DFT results

formula & symmetry & method & remark & result \\
\hline
potassium cyanide & Pnma & r2SCAN meta-GGA & - & calculated band gap 6.13 eV \\
TiRu$_{2}$ & Fd-3m & SevenNet-0 (machine-learned potential) & - & compression modulus 190 GPa \\
VRhGe & F-43m & DFT (PBEsol) & - & elastic stiffness constant C$_{44}$ 77.57 GPa; Hill-averaged Poisson ratio 0.351; longitudinal sound speed in the polycrystalline material 5.811 km/s; isotropic aggregate V$_{S}$ 2.783 km/s; θ$_{D}$^el 372.4 K \\
BaSr$_{2}$S$_{3}$ & Immm & r2SCAN meta-GGA & doubtful & m$_{e}$* 0.43 m_0 \\
Co$_{2}$Cu$_{5}$Ni & P2/m & DFT (PBEsol) & - & E$_{form}$ 0.08 eV/atom \\
Zn$_{5}$CdTe$_{6}$ & P31m & r2SCAN meta-GGA & - & V/N 29.6 A^3/atom \\
Ti$_{2}$S & P-3m1 & DFT (PBEsol) & - & E$_{form}$ -1.04 eV/atom \\
BaScNi2Si2 & P4mm & HSE06 hybrid DFT & - & calculated band gap 0.00 eV \\